| compound | symmetry | case | theory | remark | result |
|---|---|---|---|---|---|
| chalcopyrite magnesium silicon arsenide | I-42d, tetragonal | Pt_Si, on 1 of 16 sublattice sites | DFT-r2SCAN | - | substitution energy E_sub 1.8 eV |
| Hf5GaSb3 | P6_3/mcm, hexagonal | Sn_Sb, on 1 of 12 sublattice sites | DFT-HSE06 | - | DOS near EF (about ±0.4 eV) 0.319 states/eV per atom |
| MoW3Cr9 | R3m | - | DFT-r2SCAN | - | DOS near EF (about ±0.4 eV) 1.050 states/eV per atom; ΔH_mix relative to W4Cr9 (R-3m) and Mo4Cr9 (R-3m) -1.457 meV atom⁻¹ |
| CaAgCuSi2 | I-4m2, tetragonal | - | DFT-HSE06 | - | calculated electronic band gap 0.0 eV |
| SrMg9Pd3 | P-1, triclinic | v_Pd (q = 0) (next to 10 Mg), relative to the pure elements, supercell of 26 atoms | vdW-DF-cx | doubtful: it includes the strain energy of another functional's geometry | ΔEf 2.3 eV |
| Sc3Pt2Al | Immm, orthorhombic | - | DFT-r2SCAN | - | volume per atom 19 Å³ per atom |
| Sc3C | R-3m, rhombohedral | (11-20)-oriented surface, 8.2 Å thick film | HISS | - | calculated electronic band gap 0.0 eV |
| Sn5S6 | C2/m, monoclinic | (010)-oriented surface, 16.9 Å thick film | BEEF-vdW | - | conduction band minimum below the vacuum level 4.8 eV |
| Zr8NO3 | C2/m, monoclinic | v_Zr (q = 0) (site 2 of 3), relative to the pure elements, supercell of 36 atoms | r2SCAN+D3(BJ)-ATM | - | ΔEf 3.2 eV |
| MnFe5 | P6/mmm | - | DFT-r2SCAN | - | DOS near EF (about ±0.4 eV) 1.391 states/eV per atom |
| ScAgGa | P-6m2, hexagonal | - | DFT-PBEsol | - | DOS near EF (about ±0.4 eV) 0.614 states/eV per atom |
| InGa3AsSb3 | Pmm2, orthorhombic | v_Ga (q = 0) (site 2 of 3), relative to the pure elements, supercell of 32 atoms | r2SCAN+D3(BJ)-ATM+SOC | doubtful: it includes the strain energy of another functional's geometry | ΔEf 2.3 eV |
| IrSiTe | P21/c | (010) surface, 12.5 Å film | HSEsol | - | calculated electronic band gap 0.6 eV |
| Cr3Si-type Nb3Rh | - | W_Nb, on 1 of 24 sublattice sites | DFT-r2SCAN | - | DOS near EF (about ±0.4 eV) 0.849 states/eV per atom |
| La4CoCl5 | C2/m, monoclinic | - | DFT-PBEsol | - | bulk elastic modulus 12 GPa |
| La8PdSn2 | C2/m, monoclinic | (001)-oriented surface, 12.9 Å thick film | PET-OMat-S (machine-learned potential) | - | surface energy σ 0.8 J/m2 |
| Y2SnC | R-3m, rhombohedral | (11-20)-oriented surface, 7.2 Å thick film | DFT-r2SCAN | doubtful | DOS near EF (about ±0.2 eV) 0.312 states/eV per atom |
| Mg3HfTi2N6 | C2/m, monoclinic | - | r2SCAN-L | - | calculated electronic band gap 0.8 eV |
| Sr2Cu3InGe4 | P-4m2 | Ga substituting for In, 1 in 4 | DFT-PBEsol | - | substitution energy E_sub -0.3 eV |
| demicheleite-(Cl) (BiSCl) | Pnma | Mg substituting for Bi, 1 in 8 | r2SCAN+D3(BJ) | - | a-axis lattice constant 8.415 Å; unit-cell parameter b 3.984 Å; unit-cell edge length c 9.048 Å; average distance from the impurity site to the 5 nearest atoms 2.581 Å; atomic volume change ΔΩ/Ω0 -1.947 % |
| Fe2Co3Ge | P-3m1 | - | DFT-HSE06 | - | DOS near EF (about ±0.4 eV) 0.123 states/eV per atom; spin polarization near EF 87.17 %; largest single-site spin moment (m_max) 3.329 μ_B |
| LaNiO6I | P312 | - | PBEsol+DMFT | - | largest persistent d-electron local moment in the paramagnet 1.869 μ_B; maximum instantaneous local moment of a d shell 1.908 μ_B |
| ScAgZrS4 | Imma | neutral Ag vacancy, 28-atom cell | DFT-r2SCAN | - | average displacement of first-nearest-neighbor atoms away from the defect site -0.038 Å; max. displacement of host atoms 0.091 Å |
| Cs2LuAgCl6 | Fm-3m, cubic | Ag_Cs (q = 0), relative to the pure elements, supercell of 40 atoms | r2SCAN+D3(BJ) | - | ΔEf 4.7 eV |
| PtBiSe | P2_13, cubic | (001)-oriented surface, 6.4 Å thick film | r2SCAN+SOC | doubtful: it includes the strain energy of another functional's geometry | surface energy σ 0.5 J/m2 |
| CrIr2Zn | P4/mmm | - | DFT-PBEsol | - | DOS near EF (about ±0.4 eV) 0.723 states/eV per atom |
| NiTe | R3m | (11-20) surface, 5.2 Å film | optB88-vdW | - | electron work function 4.6 eV |
| Sc2RuAgC | P4/mmm | N substituting for C, 1 in 6 | PET-MAD-S 1.6 (machine-learned potential) | - | substitution energy E_sub -1.9 eV |
| PtNi2Cu5 | I4/mmm, tetragonal | - | EAM (force field) | - | bulk elastic modulus 158 GPa |
| Ti3Ni | Imm2, orthorhombic | - | DFT-r2SCAN | - | DOS near EF (about ±0.4 eV) 1.087 states/eV per atom |
| AuCuGa2O4 | P-6m2, hexagonal | (11-20)-oriented surface, 4.5 Å thick film | DFT-PBEsol | - | conduction band minimum below the vacuum level 4.4 eV |
| TaOsSb | - | (110) film, approximately 13 Å thick, indexed in the ordered unit cell, with P on the outermost Sb sites | DFT-r2SCAN | - | electron work function 4.2 eV |